First-principles data

Within r²SCAN, a (100)-oriented film of CaAu₂GaAl (about 8 Å thick, with Zn for the outermost Al) is found to have a work function of 3.74 eV. The (101̄0) surface plane of La₆AlSb₂ [P6̄2m] (7.3 Å film) was studied in GGA-PBEsol, where its work function equals 2.80 eV. Within HSE, the (001) surface of Co2SnGe [P21/c] (10.7 Å film) (remark: doubtful) is found to have a work function of 4.52 eV. The (100) surface of ZrTaSi [P4/nmm] (3.8 Å film) was studied in LDA, where its work function equals 4.01 eV.